formula  method  remark  shortest bond from adsorbate O to surface Ir [Å]  shortest bond from adsorbate C to surface Ir [Å]  shortest bond from adsorbate Si to surface Ir [Å]  longest O-C bond length within the adsorbate [Å]  longest C-C bond length within the adsorbate [Å]  O-Si bond length within the adsorbate [Å]
SiH2OC(CF3)(CHC(CF3)(O)) adsorbed on Ir(111)  rev-vdW-DF2  a pose with a barely broken bond is lower; some starts fell apart, so it may be short-lived  2.03  2.15  2.35  1.38  1.54  1.69